First-principles data

YTaGa in P4/nmm | HISS | density of states within about 0.2 eV of the Fermi energy: 0.315 states/eV per atom
β-manganese pyrovanadate, biaxially strained by -1.6% in the (001) plane | GAM | lowest optical phonon frequency at Γ (imaginary shown as negative): 59.19 1/cm
Al₄AsP₃S₈Se₈ in C2 | DFT (PBEsol) | mean atomic volume: 24.1 Å³ per atom
InSbSe₄ in P2/c | rVV10 | mean atomic volume: 27.5 Å³ per atom